Computed values

Q: What does PBEsol give for cubic AgCu2Sb (space group F-43m, #216) (under 2 GPa pressure)?
A: The lowest zone-center optical phonon frequency (negative if imaginary) is 71.10 cm^-1.